DFT results

Crystal	Symmetry	Case	Functional	Result
BaMo$_{0.5}$Zr$_{0.5}$O$_3$	P4/mmm	randomly mixed alloy	r2SCAN+U	site-averaged size of the atomic-sphere spin moment on molybdenum 1.06 μ_B
Fe2.5V2.5SiB2	I4/mcm	random alloy	r2SCAN	site-averaged size of the atomic-sphere spin moment on iron 2.34 μ_B; site-averaged size of the atomic-sphere spin moment on vanadium 0.11 μ_B
Ta2V0.083Ni0.917O6	P42/mnm	random alloy	r2SCAN+U	site-averaged size of the atomic-sphere spin moment on nickel 1.71 μ_B; site-averaged size of the atomic-sphere spin moment on vanadium 2.12 μ_B
LuV0.125Ni0.875O3	Pnma	random alloy	r2SCAN+U	site-averaged size of the atomic-sphere spin moment on nickel 1.28 μ_B; site-averaged size of the atomic-sphere spin moment on vanadium 0.10 μ_B